DFT results

| compound | symmetry | system | theory | result |
|---|---|---|---|---|
| VCu<sub>5</sub> | Cmmm | - | r²SCAN | V/N 12.2 Å³/atom |
| Ag<sub>7</sub>Sn<sub>2</sub> | P-3m1 | in the unit cell of Ag<sub>7</sub>Al<sub>2</sub> | r²SCAN | mean nearest-neighbor separation 2.763 angstrom; average Sn-site bond length (8 nearest neighbors) 2.796 angstrom |